DFT results

Q: What does r²SCAN give for Sn₂Pt₂S₅Se₃ [P3m1]?
A: The calculated width of the largest electronic gap close to E_F is 0.488 eV and the calculated energy separation between the highest filled and lowest empty states is 0.488 eV.

Q: What does r²SCAN give for the (110) surface of Ti2Ag5 [I4/mmm] (8.2 Å film)?
A: The N(E) within ~0.2 eV of E_F is 0.714 states/eV per atom.

Task: estimate the r²SCAN result for P-site S (S_P) (8-fold site) in WP₂ [C2/m] (1/24 substitution).
Answer: N(E) within ~0.4 eV of E_F 0.298 states/eV per atom

Q: What does r²SCAN give for the neutral O interstitial (Oᵢ) in HfZr₃NbN₅ [R3m] (30 atoms per supercell)?
A: The N(E) within ~0.4 eV of E_F is 0.294 states/eV per atom.

Q: What does LDA give for the neutral N interstitial (Nᵢ) in Ti₅In₃ [P6₃/mcm] (indium-rich, 32 atoms/cell) (remark: doubtful: it includes the strain energy of another functional's geometry)?
A: The formation energy is -5.16 eV.

Task: estimate the r2SCAN+rVV10 result for a substitutional Ru impurity (Ru_Cr) (12-fold site) in A15 Cr (1/32 substitution).
Answer: N(E) within ~0.4 eV of E_F 0.800 states/eV per atom

Task: estimate the r2SCAN+rVV10 result for Co7Ge3Si [P3m1].
Answer: largest local magnetic moment (spin contribution) 1.838 μB

Task: estimate the PET-MAD-S 1.6 (machine-learned potential) result for SrMg₂Pt [R3m].
Answer: shear modulus (VRH average) 18.98 GPa, Young's modulus (Voigt–Reuss–Hill average) 49.37 GPa, c11 80.98 GPa, c12 40.65 GPa, c13 21.73 GPa and c33 55.04 GPa

Q: What does vdW-DF-C09 give for the (100) surface of BaAgInP2 [C2/m] (12.9 Å film)?
A: The E_vac − E_VBM is 3.47 eV.

Q: What does r²SCAN give for a neutral Ti-on-Zr antisite (Ti_Zr) in ZrTiPd₂Cu₂Al₂ [P4̄m2] (32-atom cell, chemical potentials of the pure elements)?
A: The formation energy is 0.29 eV.

Task: estimate the HSE06 result for In substituting for Sn in Zn2SnGeAs4 [I-4] (1 in 5) (remark: doubtful).
Answer: substitutional energy 0.45 eV

Task: estimate the r2SCAN+rVV10 result for Na substituting for Sc in thortveitite (Sc2Si2O7) [C2/m] (1 in 6) (remark: doubtful: it includes the strain energy of another functional's geometry).
Answer: substitutional energy 9.66 eV

Task: estimate the LDA result for a two-dimensional crystal of SnPtSSe₃ [Cm] (2-layer stack) (remark: doubtful).
Answer: electron affinity (EA) 5.27 eV

Q: What does HSE06 give for a two-dimensional crystal of SnO₂?
A: The E_vac − E_VBM is 9.57 eV.

Task: estimate the TASK result for a neutral W-site vacancy (V_W) in WMo₅N₆ [R32] (48 atoms per supercell).
Answer: N(E) within ~0.4 eV of E_F 0.463 states/eV per atom

Q: What does r2SCAN+SOC give for Al-site Ge (Ge_Al) in Pt₇Al [Fm3̄m] (1/4 substitution)?
A: The substitutional energy is 1.71 eV.

Q: What does PBEsol+D3 give for a neutral Te-site vacancy (V_Te) (site 4 of 4) in Cd₅HgTe₆ [R3] (24 atoms per supercell)?
A: The calculated width of the largest electronic gap close to E_F is 0.730 eV and the calculated energy separation between the highest filled and lowest empty states is 0.730 eV.

Task: estimate the r²SCAN result for In2PSb [Pm].
Answer: lattice constant a 6.199 Å, lattice parameter b 4.407 Å and c lattice constant 13.24 Å

Q: What does r²SCAN give for In₅As₃PSb [P1]?
A: The ΔE_f is -0.35 eV per atom.

Q: What does PBEsol give for Y2Ni2Te [P-6m2]?
A: The N(E) within ~0.4 eV of E_F is 0.864 states/eV per atom.

Task: estimate the r²SCAN result for Hf-site Zr (Zr_Hf) in BaPbHf₂O₆ [Amm2] (1/6 substitution) (remark: doubtful).
Answer: substitutional energy 0.26 eV

Task: estimate the PBEsol result for a neutral Al-site vacancy (V_Al) (next to 6 Ag and 6 Al) in Ag₃Cu₂Al₃ [P3m1] (32-atom cell, chemical potentials of the pure elements).
Answer: formation energy 0.74 eV

Task: estimate the HSE06 result for C-site S (S_C) (site 2 of 2) in TiMoC [R3m] (1/8 substitution).
Answer: N(E) within ~0.4 eV of E_F 0.471 states/eV per atom

Q: What does AM05 give for Mg₃FeAl₉Si₅ [P6̄2m]?
A: The N(E) within ~0.4 eV of E_F is 0.253 states/eV per atom.

Q: What does GFN1-xTB (tight binding) give for a neutral C-site vacancy (V_C) (site 2 of 4) in Si₇C₄Ge₃ [P1] (28 atoms per supercell)?
A: The N(E) within ~0.4 eV of E_F is 0.101 states/eV per atom.

Task: estimate the HSE06 result for VAs₄ [C2/c] (remark: doubtful: it includes the strain energy of another functional's geometry).
Answer: ΔE_f -0.17 eV per atom

Q: What does LDA give for Al-site Ga (Ga_Al) (site 3 of 3) in Zn₂InAl₃O₈ [P1] (1/6 substitution)?
A: The calculated width of the largest electronic gap close to E_F is 1.970 eV and the calculated energy separation between the highest filled and lowest empty states is 1.970 eV.

Q: What does LDA give for Se-site Br (Br_Se) in a sheet of Bi₂S₂Se (1/7 substitution)?
A: The vacuum work function is 5.04 eV.

Task: estimate the HSE12s result for HfZr2AlC [Cmc21].
Answer: calculated VBM–CBM gap 0.00 eV

Task: estimate the WC result for Pb₃CdSnTe₅ [Cm].
Answer: calculated VBM–CBM gap 0.36 eV

Q: What does r²SCAN give for Au₃Ag₂BiIn₂ [Fmmm]?
A: The calculated VBM–CBM gap is 0.00 eV.

Q: What does TASK give for Al substituting for Pb (site 1 of 2) in MgPb4S5 [C2/m] (1 in 12)?
A: The calculated width of the largest electronic gap close to E_F is 1.449 eV and the calculated energy separation between the highest filled and lowest empty states is 0.000 eV.